Calculated properties

Calculations on CH4 on α-cristobalite SiO2(101) with 2.4 trimethylsiloxy and 2.4 OH groups per nm² (molecular adsorbate, areal density 0.61 nm⁻²) with RPBE-D3//r²SCAN+rVV10 (remark: not checked against measurements; one of several forms of this termination) yield an adsorption energy (negative if bound) of -0.22 eV. Calculations on a freestanding 1.71 nm thick membrane with (100) surface orientation, made of cubic AlPt in P213 (14-atomic-layer slab, both surfaces Al/Pt-terminated and cut 0.92 Å above the next Al/Pt layer, T = 300 K, transport along the lower-conductance in-plane <100> direction, projected onto atomic spheres) with r²SCAN yield a share of the ballistic conductance (layer 7 from the top, Al/Pt) of 4.4 %, a share of the ballistic conductance (layer 8 from the top, Al/Pt) of 4.6 %, a share of the ballistic conductance (layer 9 from the top, Al/Pt) of 5.4 %, a share of the ballistic conductance (layer 10 from the top, Al/Pt) of 6.1 %, a share of the ballistic conductance (layer 11 from the top, Al/Pt) of 8.1 % and a share of the ballistic conductance (layer 12 from the top, Al/Pt) of 7.2 %. With harmonic transition-state theory on RPBE//rev-vdW-DF2, we obtain for MoCl5* → MoCl4* + Cl* on I-precovered, Si-terminated Mo3Si(110) (5.2 I/nm²) (surface cell area 1.35 nm²) (remark: an adsorbed state may be short-lived; may be too fast, as any rise to the separated fragments isn't counted) a log10 of the forward rate constant in s⁻¹ (200 °C) of 12.0, a log10 of the forward rate constant in s⁻¹ (300 °C) of 12.2 and a log10 of the forward rate constant in s⁻¹ (400 °C) of 12.3. With scalar-relativistic r²SCAN, we obtain for a pair of neutral Te and Lu atoms in vacuum (putative electronic ground state) a highest occupied orbital energy (0.4 Å apart) of -3.57 eV, a highest occupied orbital energy (0.45 Å apart) of -4.66 eV, a highest occupied orbital energy (0.5 Å apart) of -4.76 eV, a highest occupied orbital energy (0.6 Å apart) of -4.77 eV, a highest occupied orbital energy (0.7 Å apart) of -4.85 eV and a highest occupied orbital energy (0.8 Å apart) of -5.19 eV. With rev-vdW-DF2, we obtain for the reaction Ti(N(CH3)2)2Cl2* → Ti(N(CH3)2)Cl2* + N(CH3)2* on Si-terminated C54-TiSi2(111) precovered with 17.6 Si per nm² (surface cell area 1.36 nm²) (remark: the layer has a lower arrangement that the search missed; the saddle has no imaginary mode on a rigid slab; counts from the reactant's rearranged layer; the search may have missed a lower arrangement of the layer; DFT didn't follow the whole path) a Ti-N distance in the transition state (breaking bond) of 1.94 Å, a net Bader charge on the adsorbate in the transition state of -0.02 e and a zero-point correction to the forward barrier of 0.01 eV. With r²SCAN, we obtain for diffusion of Cl along the coincidence interface between Cu(111) and N-terminated TiN(111) (4:3 lattice match, 30° rotation, strains of -2.4% and -2.4% in TiN) (remark: this method missed its lab check; an idealized interface) an activation energy including any defect formation (along [-101]) of 0.70 eV, an activation energy including any defect formation (along [1-21]) of 0.70 eV, an activation energy in the easiest direction minus the bulk's of -0.74 eV and an activation energy in the easiest direction minus the bulk's, plus the segregation energy of -1.38 eV. With rev-vdW-DF2//PBE0-D3(BJ), we obtain for the gas-phase reaction Al(CH3)2I → Al(CH2)I + CH4 (remark: the same calculation in ωB97M-V missed its lab check on main-group barriers) an activation enthalpy at 298 K (one step) of 298.4 kJ/mol. Calculations on a Cl atom (in Cl4W; bonded to W, and to Mo of the surface; one of 2 alike) of the adsorbed product of the step WCl5 → WCl4* + Cl* on Mo(110) (clean surface) (coverage = 0.89/nm2) with r²SCAN+rVV10 (remark: the product may have lower forms) yield a bond length Cl-W of 2.40 Å, a bond length Cl-Mo (to the surface) of 2.57 Å and a height above the adsorbate-free surface's top heavy atom of 2.7 Å. Calculations on the TiSi(210) surface reaction C2H2* → CHC* + H* (Si-terminated slab, cell edges b < c < a) with rev-vdW-DF2 (remark: this method missed its lab check) yield an activation barrier from the adsorbed reactant of 1.34 eV and an energy of the transition state relative to the gas-phase reactant of -1.24 eV. With r²SCAN+rVV10, we obtain for Sn(NMe2)4 adsorbed on bare β-Ga2O3(010) (coverage 0.73 per nm², intact) (remark: not checked against measurements; partly dissociated, with a bond stretched by over 18%; the surface is metastable, as it has a lower form) an adsorption energy (negative if bound) of -4.91 eV. With TASK on r²SCAN geometries, we obtain for Si3Ge in the P-4m2 structure with 2.08% substitution of Si by Sn (7.5×10²⁰ cm⁻³) (ordered alloy, periodic array of neutral dopants, site beside 2 Si and 2 Ge, at the undoped r2SCAN lattice, site symmetry mm2, no spin-orbit coupling) (remark: not checked against measurements; another form is close in energy, and other methods may prefer it) an energy of the conduction valley at 0.33 of the way from Γ to Z relative to the band edge (undoped host) of 0.254 eV and a change on doping in the energy of the conduction valley at 0.33 of the way from Γ to Z relative to the band edge of -0.005 eV. With optB88-vdW//r²SCAN+rVV10, we obtain for the reaction nPrCOOH → C4H7O* + O* + H* (in which further bonds part too; nPrCOOH = butanoic acid) on bare W(110) slab (1.13 nm² supercell) (remark: r2SCAN+rVV10 missed its lab check on barriers; the adsorbed molecule has a nearly broken bond) an activation barrier (from the adsorbed state) of 0.66 eV. Calculations on an O atom (bonded to 1 In and 3 Zn; 3.12 Å from the defect) at interstitial H (charge -1; as H on metal; nearest metals Zn at 1.6 Å, In at 2.1 Å, Zn at 2.6 Å, Zn at 3.2 Å and Zn at 3.2 Å) in amorphous ternary oxide containing indium and zinc in a mole ratio of 1 to 5 with LAK on r²SCAN geometries (remark: such values missed their lab check; a learned potential made the glass; usually not the lowest form at this charge) yield a quadrupole coupling C_Q of ¹⁷O of -1.40 MHz. With r²SCAN, we obtain for substitutional Cl on the O site in amorphous Ga-Zn-O (Ga:Zn = 1:5) (mean over sites, EF = Ec, versus ½Cl2 and ½O2) (remark: a learned potential made the glass; not checked against measurements; some of its traps are shallow in r2SCAN, and may ionise in a larger cell) a formation energy (charge -1) of 2.45 eV. With r²SCAN on r²SCAN+rVV10 geometries, we obtain for an N atom (bonded to 3 C, and to Ru of the surface; one of 2 alike) of intact adsorbed 1,3-dimethylimidazol-2-ylidene on Ru(0001) (clean surface) (coverage = 0.99/nm2) a Bader charge of N (ground state) of -1.18 e, a Bader charge of N (with the core hole, counting its charge) of -1.17 e and an adsorbate's gain of Bader electrons with the core hole (which overstates the charge transfer) of 0.81. With HSE06 ΔSCF on r²SCAN geometries, we obtain for an O atom (neighbours In at 2.15 Å (which has 5 O), In at 2.17 Å (6 O), In at 2.18 Å (6 O), In at 2.45 Å (6 O)) in a-InGaZnO (In:Ga:Zn = 2:1:1) (melt-quench model no. 4, without defects) (remark: not checked against measurements; a learned potential made the glass) a core-level O 1s binding-energy shift (relative to its element's mean in the defect-free film) of -0.56 eV. Calculations on gaseous ZnF⁺ (singlet, cation of: zinc monofluoride) with ωB97X-D3(BJ) yield a Zn-F distance of 1.716 Å. Calculations on a Si dangling bond (backed by three Si) near the interface of SiO2 on Si(001) under 1.5% biaxial tension (0.9 Å into the Si from interface 2) with HSE06 (remark: one site in one model; one charge is only metastable; this method failed its lab check) yield a transition level above valence band of Si (+1/0) of -0.20 eV, a transition level below conduction band of Si (+1/0) of 1.07 eV, a transition level above valence band of amorphous SiO2 (+1/0) of 4.08 eV and a transition level below conduction band of amorphous SiO2 (+1/0) of 3.39 eV. Calculations on the reaction [C2H2N3]* + MoCl5 → Cl* + [C2H2N3]MoCl4 at a full inhibitor layer of 1,2,4-triazole (bound by triazole + NH2* → C2H2N3* + NH3; 3.4 per nm²), less one molecule per cell, on non-crystalline Si3N4 with 4.3 surface NH2 and 4.3 surface NH per square nanometer (1.16 nm² supercell) with HSE06-D3(BJ)//r²SCAN+rVV10 (remark: not checked against measurements; its edge-sharing tetrahedra may be unusually reactive; one patch of a glass that a learned potential made; the slab has a lower form) yield a transition-state energy (relative to the separated reactants) of 0.30 eV, an activation barrier (from the adsorbed state) of 1.99 eV, a reaction energy (from the separated reactants to the adsorbed products) of -0.69 eV and a reaction energy (from the separated reactants to the separated products) of 0.22 eV. With scalar-relativistic CCSD(T), we obtain for a pair of neutral Sc and Lu atoms in vacuum (lowest electronic state obtained, classical binary collision, repulsive part of the potential only, energy in the centre-of-mass frame) (remark: not checked against measurements) a momentum-transfer cross section (at 100 eV) of 4.15 Å², a momentum-transfer cross section (at 300 eV) of 2.58 Å² and a momentum-transfer cross section (at 1000 eV) of 1.42 Å². With PBEsol, we obtain for the aluminum–vacancy pair (Va_Ti–Al_Ti) in hcp titanium (in the energetically most favorable arrangement on its migration route) (remark: a rival form or path lies close; this method missed its lab check) a relaxation volume of -8.4 Å³. With PBEsol with a finer k-mesh on r²SCAN+rVV10 geometries, we obtain for a short-circuited metal-insulator-metal stack (metal: Pt(111), insulator: wurtzite Al0.67Sc0.33N(0001)) (8 cation planes thick, ordered alloy with zigzag chains of the rarer cation, fcc Pt strained to fit the film, abrupt single-domain model, with 1/3 N removed and 1/3 O added for each outermost cation at its top interface, at the top electrode) (remark: the same calculation in r2SCAN+rVV10 missed its lab check; includes any change in the interface's bonding) a change in the electron barrier on polarization switching (pointing away from the electrode minus toward it) of 0.51 eV. Calculations on the transition state of the gas-phase ligand exchange Ga(CH3)3 + BCl3 → Ga(CH3)2Cl + BCl2CH3 (singlet path) with ωB97X-D3(BJ) yield a Ga-C distance (breaking bond) of 2.04 Å, a Ga-C Mayer bond order (breaking bond) of 0.80, a B-Cl distance (breaking bond) of 1.81 Å, a B-Cl Mayer bond order (breaking bond) of 1.08, a Ga-Cl distance (forming bond) of 2.57 Å and a Ga-Cl Mayer bond order (forming bond) of 0.24. Calculations on the gas-phase reaction Zr(NH2)4 → Zr(NH2)3 + NH2 with ωB97M-V//PBE0-D3(BJ) (remark: not checked against measurements) yield a bond dissociation enthalpy at 298 K of 416.2 kJ/mol, a Gibbs energy of reaction at 298 K and 1 bar of 372 kJ/mol, a Gibbs energy of reaction at 500 K and 1 bar of 342 kJ/mol and a Gibbs energy of reaction at 700 K and 1 bar of 313 kJ/mol.